Computed values

PbCaZr2O6 (space group R3m)
functional: PBEsol
E$_f$: -2.93 eV per atom

orthorhombic LiGaSe$_2$ (space group No. 40)
functional: PET-OMat-S+D3(BJ) (machine-learned potential)
E$_f$: -0.86 eV per atom

trigonal VHfS$_2$Se$_2$ (space group No. 164)
functional: LDA
remark: doubtful: it includes the strain energy of another functional's geometry
E$_f$: -1.07 eV per atom

monoclinic NaMnOF$_3$ (space group No. 4)
functional: PBE+U
E$_f$: -2.52 eV per atom

orthorhombic TaNb$_2$C$_3$ (space group No. 38)
functional: PBEsol
remark: doubtful: it includes the strain energy of another functional's geometry
E$_f$: -0.25 eV per atom

hexagonal InGaBiCl (space group No. 186)
functional: vdW-DF-cx
E$_f$: -0.34 eV per atom

BaTiTe3 (space group P63/mmc)
functional: PBEsol
remark: doubtful: it includes the strain energy of another functional's geometry
E$_f$: -1.06 eV per atom

monoclinic Li$_2$YBiS$_4$ (space group No. 12)
functional: PBEsol
E$_f$: -1.34 eV per atom

monoclinic Ba$_4$Y$_2$ScSbSe$_{10}$ (space group No. 8)
functional: r²SCAN
E$_f$: -1.98 eV per atom

orthorhombic Cd$_5$ZnP$_2$BiAs (space group No. 38)
functional: PBE
E$_f$: 0.02 eV per atom

trigonal NaTi$_3$Se$_6$ (space group No. 164)
functional: SevenNet-l3i5 (machine-learned potential)
remark: doubtful: it includes the strain energy of another functional's geometry
E$_f$: -1.14 eV per atom

B20 NiSi (space group No. 198)
functional: PBEsol
remark: doubtful: it includes the strain energy of another functional's geometry
E$_f$: -0.48 eV per atom
experimental value: NiSi (Pnma): formation enthalpy = -89.6 kJ/mol (298 K)

rhombohedral LaPb$_2$TaO$_6$ (space group No. 146)
functional: PBEsol
E$_f$: -2.32 eV per atom

rhombohedral IrCoSi$_4$ (space group No. 166)
functional: PET-OMat-S (machine-learned potential)
E$_f$: -0.45 eV per atom

Ge2Sb2SeTe4 (space group Cm)
functional: rev-vdW-DF2
remark: doubtful: it includes the strain energy of another functional's geometry
E$_f$: -0.07 eV per atom

orthorhombic InAlPSb (space group No. 25)
functional: PET-OMAD-S (machine-learned potential)
E$_f$: -0.18 eV per atom

WMoN2 (space group P-3m1)
functional: LAK
remark: doubtful: it includes the strain energy of another functional's geometry
E$_f$: -0.25 eV per atom

HfSnS$_2$Se$_2$, two-dimensional crystal
functional: rev-vdW-DF2
E$_f$: -0.87 eV per atom

trigonal Al$_6$PAs$_5$ (space group No. 156)
functional: PBEsol
E$_f$: -0.45 eV per atom

Ge2BiSb3Te8 (space group Cm)
functional: r²SCAN
remark: doubtful: it includes the strain energy of another functional's geometry
E$_f$: 0.03 eV per atom

SnPtS4 (space group P3m1)
functional: rVV10
remark: doubtful: it includes the strain energy of another functional's geometry
E$_f$: -0.46 eV per atom

orthorhombic EuAuIn (space group No. 62)
functional: PBE+U
E$_f$: -0.66 eV per atom

rock-salt TiN (space group Fm-3m)
functional: PBEsol
E$_f$: -1.96 eV per atom
experimental value: formation enthalpy = -337.86 kJ/mol (298 K)

TiFe2Pd (space group P4mm)
functional: PBE
E$_f$: -0.23 eV per atom